Computed values

Calculations on interstitial O next to a vacancy of Al in Al2Ca (Fd-3m) with r2SCAN + defect scattering theory (remark: not checked against measurements) yield a residual resistivity in the dilute limit of 25.6 μΩ cm per at.%.
With LAK + defect scattering theory, we obtain for the O_Al-derived rearranged defect in AlLi (Fd-3m, no. 227) (remark: not checked against measurements; may not be converged with the cell's size; a host atom left its site as it relaxed; probably only metastable against splitting into two defects) a residual resistivity in the dilute limit of 267 μΩ cm per at.%.
With r2SCAN + defect scattering theory, we obtain for the carbon-vacancy pair (C_i–V_Al) in Mo3Al8 (C2/m, no. 12) (V_Al(4i) whose nearest Al neighbor lies at 2.65 Å, β = 101°) (remark: not checked against measurements; only the initial slope, as a whole at.% may add far less; may not be converged with the cell's size) a residual resistivity in the dilute limit (averaged over directions) of 1520 μΩ cm per at.%, a residual resistivity in the dilute limit (along a) of 1210 μΩ cm per at.%, a residual resistivity in the dilute limit (along b) of 2470 μΩ cm per at.% and a residual resistivity in the dilute limit (along c) of 1030 μΩ cm per at.%.
With RPBE + defect scattering theory, we obtain for the carbon-vacancy pair (C_i–V_Al) in NiAl3 (Pnma, no. 62) (Al vacancy at Wyckoff 4c) (remark: not checked against measurements) a residual resistivity in the dilute limit (averaged over directions) of 31.3 μΩ cm per at.%.
Calculations on Cl on Si's site near Si on Ti's site in TiSi2 (Fddd, no. 70) (lattice parameters ordered a < b < c) with RPBE + defect scattering theory (remark: not checked against measurements) yield a residual resistivity in the dilute limit (averaged over directions) of 36.2 μΩ cm per at.%.